crystal & symmetry & case & functional & remark & result \\
\hline
gas-phase dissociative ionization e⁻ + 1-C6H12 → nPr + allyl⁺ + 2 e⁻ & - & parent molecule: 1-hexene, allyl: allyl radical & PBE0-D3(BJ)//ωB97X-D3(BJ) & - & thermodynamic threshold (T = 0 K) 11.15 eV \\
P2 adsorbed on Si-terminated tetragonal WSi2(112) & - & - & rev-vdW-DF2 & the surface itself rearranges & smallest bond length between P of the adsorbate and Si of the surface 2.23 angstrom; smallest bond length between P of the adsorbate and W of the surface 2.60 angstrom; d_P–P of the adsorbed species 2.23 angstrom \\
AlN & - & W dopant on an Al site, global-minimum configuration found for each charge state & HSE06 & not checked against measurements & shift of the defect formation energy on -1.5% hydrostatic volume change, q = +2, Fermi level pinned at the valence band maximum 110 meV; shift of the defect formation energy on +1.5% hydrostatic volume change, q = +2, Fermi level pinned at the valence band maximum -106 meV; formation enthalpy change of the defect in charge state +2 with -2% equibiaxial strain in the (001) plane, Fermi energy at the valence-band edge -6 meV; formation enthalpy change of the defect in charge state +2 with +2% equibiaxial strain in the (001) plane, Fermi energy at the valence-band edge 8 meV; formation energy at -1% strain under [100] uniaxial stress relative to the unstrained crystal, charge state +2, energetically most favourable orientation, Fermi level at the valence band maximum -21 meV; formation energy at +1% strain under [100] uniaxial stress relative to the unstrained crystal, charge state +2, energetically most favourable orientation, Fermi level at the valence band maximum -9 meV \\
Pt(MeCp)(CH3) adsorbed on Si-terminated PtSi(011) (axes b < a < c) & - & - & RPBE//rev-vdW-DF2 & the same calculation in rev-vdW-DF2 missed its lab check & formation energy referenced to solid Pt and gas-phase CH₄ and H₂ 7.77 eV \\
polar orthorhombic (Pca21) HfO2 with Ce on 18.8% of the cation sites & - & stress-free, one quasi-random Hf26Ce6O64 cell, uniform polarization reversal with the polar and spacer layers swapping roles & r2SCAN & the same calculation in r2SCAN+rVV10 missed its lab check; another path to the same state is lower; real films switch at far lower fields & intrinsic switching field from the maximum slope of the energy path, forward 11.0 MV/cm; intrinsic switching field from the maximum slope of the energy path, backward 10.7 MV/cm \\
ZrO₂ (Pca2₁) & - & coherent (nucleation-free) switching via the tetragonal phase, (001) film, +2% biaxial strain & RPA@r2SCAN on r2SCAN+rVV10 geometries & not checked against measurements & ferroelectric switching barrier 47.7 meV per formula unit \\
the gas-phase dissociative ionization e⁻ + SiF(OH) → SiF⁺ + OH + 2 e⁻ & - & - & CCSD(T)//ωB97X-D3(BJ) & not checked against measurements & thermodynamic threshold (T = 0 K) 12.87 eV \\
clean monoclinic HfO₂(1̄11) surface & - & etch step *Hf + *OH + HBr(g) → *Hf-Br + H2O(g) (HBr turning OH into H2O; once the site has reacted with 1 HBr), surface unit cell of 1.31 nm² & HSE06-D3(BJ)//r2SCAN+rVV10 & not checked against measurements; other bonds change too & maximum energy climb along the path through desorption, from any state to a later one 0.63 eV \\
isolated Br⁰–Pd⁰ atom pair & - & most stable electronic state found, E = 0 for the dissociated atoms & scalar-relativistic ωB97M-V & not checked against measurements & energy relative to the separated atoms at R = 2.2 Å -2.183 eV \\
antipolar orthorhombic (Pbca) HfO2 with Si on 12.5% of the cation sites, with the dopants filling adjacent cation planes in turn, normal to the polar phase's c axis & - & σ = 0, Hf₂₈Si₄O₆₄ supercell & r2SCAN+rVV10 & - & average Bader charge of Si 3.30 e; average Bader charge of Hf 2.73 e; average Bader charge of O -1.40 e \\
Cl-terminated Si(001)-(2×1) under −3.0% in-plane strain & - & reaction C (second layer) + Si (top layer) → C (top layer) + Si (second layer) (direct exchange between the top two layers; the two bonded atoms swap places directly, with no adatom or vacancy to help), surface cell area 2.22 nm² & HSE06-D3(BJ)//r2SCAN+rVV10 & not checked against measurements & forward activation energy 3.85 eV; reverse barrier height with respect to an intermediate 2.42 eV \\
the gas-phase reaction TiCp(NMe2)3 + H2O → Ti(NMe2)3(OH) + CpH & - & - & ωB97M(2)//PBE0-D3(BJ) & not checked against measurements & ΔH(298 K) of reaction 19.3 kJ mol⁻¹ \\
gas-phase reaction ReO3(OtBu) → ReO3(OH) + Me2C=CH2 & - & - & CCSD(T)//PBE0-D3(BJ) & not checked against measurements & ΔH(298 K) of reaction 89.4 kJ mol⁻¹ \\
gas-phase reaction GaHEt2 → GaEt2 + H & - & - & r2SCAN-D4//PBE0-D3(BJ) & not checked against measurements & bond-breaking enthalpy at 298 K 324.5 kJ mol⁻¹ \\
gas-phase reaction MoOF4 + SiF(OH)(OSiH3)2 → MoO(OSiF(OSiH3)2)F3 + HF & - & second reactant: a molecular model of a silanol beside a fluoride; surface modeled: silica & r2SCAN-D4//ωB97X-D3(BJ) & not checked against measurements; the new group bends back onto the metal, which a surface may not allow & molar reaction enthalpy Δ_rH at T = 298 K 1.5 kJ mol⁻¹ \\
clean TiN(100) & - & reaction SiMe3Cl → SiMe3* + Cl* (SiMe3Cl = chlorotrimethylsilane), cell footprint 1.16 nm², gas pressure set to 10 Pa & transition-state theory on optB88-vdW//r2SCAN+rVV10 & r2SCAN+rVV10 missed its lab check on sticking probabilities; its electronic state is in doubt; the product can fall back, so it assumes a further step that takes 1 s & log10 of the net rate per site in s⁻¹ at 150 °C, ignoring competing reactions -2.6; log10 of the net rate per site in s⁻¹ at 250 °C, ignoring competing reactions -4.2; log10 of the net rate per site in s⁻¹ at 350 °C, ignoring competing reactions -5.4; log10 of the net rate per site in s⁻¹ at 450 °C, ignoring competing reactions -6.4 \\
TiO₂(101) (anatase, clean surface) & - & ordered monolayer of the phosphonic acid C4H11O3P (R-PO(OH)2 → RPO3H* + H*, R = butyl, H* on a surface anion) & rev-vdW-DF2 & not checked against measurements; a small difference, which magnifies errors & ΔE_rxn per additional molecule for a coverage change from 2.58 to 3.45 nm⁻² (exothermic if negative) -2.2 eV \\
SiCl₂I₂ adsorbed on the Si-terminated (101̄1) surface of hexagonal MoSi₂ & - & - & rev-vdW-DF2 & - & d_Cl–Si of the adsorbed species 2.05 angstrom; longest Si–I bond in the adsorbed species 2.46 angstrom \\
hydroxylated hexagonal La₂O₃(0001) (10.0 OH/nm²) & - & reaction OH* + aniline → NHPh* + H2O, 1.20 nm² surface unit cell & r2SCAN+rVV10 & the slab has a lower form; the surface has many forms, and lower ones may exist & net Bader charge of the reacting O atom at the TS -1.32 e; net Bader charge of the reacting N atom at the TS -1.29 e; net Bader charge of the reacting H atom at the TS 0.61 e \\
quartz (SiO₂) & P3₂21 & B dopant on a Si site paired with an interstitial H atom, charge -1, spin 1/2, about C1 symmetry, nucleus: O with 1 B at 1.47 Å and 1 Si at 1.58 Å, 2.35 Å from the atom with the most spin & HSE06 & this charge is never the stable one & ¹⁷O Fermi contact term -6.54 MHz; anisotropic part b of the ¹⁷O hyperfine interaction (A∥ = a_iso + 2b) -6.24 MHz; C_Q(¹⁷O) -6.27 MHz; EFG asymmetry parameter η 0.17; integrated spin magnetization in the atom's Voronoi volume 0.031 electrons; local s-channel spin population (PAW-sphere projection) 0.001 electrons \\
the Ti adatom on Si-terminated C49 TiSi2(010) & - & ideal cut, lowest-energy termination & r2SCAN & not checked against measurements; its lowest form is Si vacancy plus Ti on Si's site plus 2 × Si adatom; this ideal face wouldn't be stable in equilibrium & effective formation energy (stoichiometric bulk reference, 300 °C) 0.73 eV \\
isolated V⁰–Ag⁰ atom pair & - & lowest electronic state found, unrestricted calculation & scalar-relativistic r2SCAN & - & net number of unpaired electrons at 1.2 Å 4; net number of unpaired electrons at 1.3 Å 4; net number of unpaired electrons at 1.4 Å 4; net number of unpaired electrons at 1.5 Å 4; net number of unpaired electrons at 1.6 Å 4; net number of unpaired electrons at 1.8 Å 4 \\
substitutional Cl at the O site in a-InGaZnO with In:Ga:Zn = 1:1:2 & - & site-averaged, E_F at the CBM, relative to ½Cl₂ and ½O₂ & HSE06 (relaxed in HSE06) & a learned potential made the glass; not checked against measurements; some of its traps are shallow in r2SCAN, and may ionise in a larger cell & formation energy in charge state -1 3.17 eV \\
amorphous InGaZnO4 (cooled at 270 K/ps) & - & O atom (neighbours Ga at 1.87 Å (which has 4 O), Ga at 1.88 Å (4 O), Zn at 2.01 Å (3 O); 2.83 Å from the defect) at an O vacancy (charge +1; the missing O was bonded to 1 In and 3 Zn; nearest metals In at 1.6 Å, Zn at 1.9 Å, Zn at 2.3 Å, Zn at 2.4 Å and Ga at 3.6 Å) & LAK on r2SCAN geometries & a learned potential made the glass; this form is never the stable one in HSE06 & l = 0 component of the spin population in the atom's PAW augmentation sphere 0.005 electrons; spin-up minus spin-down p occupancy of the atom's PAW sphere 0.067 electrons \\